Simulation summary

PBE run on WCrO6 (P4/mmm), on the lattice of WMoO6 (remark: doubtful) finished: density of electronic states g(E) within roughly 0.2 eV on either side of the Fermi level = 0.503 states/eV per atom, largest single-site spin moment (m_max) = 0.000 Bohr magnetons
PBEsol run on NbWSi4 (Cmmm) finished: density of electronic states g(E) within roughly 0.2 eV on either side of the Fermi level = 0.261 states/eV per atom
WC run on MoVS4, isolated sheet, +2% uniaxial strain in its plane, at right angles to a shortest lattice vector finished: density of electronic states g(E) within roughly 0.2 eV on either side of the Fermi level = 0.517 states/eV per atom
PBEsol run on AuCd3 (Pm-3m), +1.6% biaxial strain in the (001) plane, other dimensions held finished: density of electronic states g(E) within roughly 0.2 eV on either side of the Fermi level = 0.304 states/eV per atom, strain energy Es = 4.404 meV atom⁻¹, mean biaxial stress (tension positive) = 2.591 GPa